{"formula": "monolayer H-MoTe2 on a polar monolayer of CuBiP2S6", "case": "√3×√3 on 1×1 cells, rotated by 30°, the polar layer strained to fit, as the polar layer's dipole switches from away from H-MoTe2 to toward it", "xc": "HSE06 on r2SCAN+rVV10 geometries", "remark": "not checked against measurements", "change in the valence band offset (H-MoTe2's edge minus the polar layer's) [eV]": -0.321, "change in the conduction band offset (H-MoTe2's edge minus the polar layer's) [eV]": -0.323, "change in the mean electrostatic potential at H-MoTe2's atoms relative to the polar layer's [V]": 0.358}